DFT results

* NbW [Fd-3m]: LDA (VWN) D(E) averaged from about 0.2 eV below to about 0.2 eV above E_F 0.632 states/eV per atom, mean carrier speed at the Fermi energy 7.570 10⁵ m/s
* CuSiSO2 [Pmc21]: r²SCAN+D3(BJ) total magnetic moment per atom 0.1 μB per atom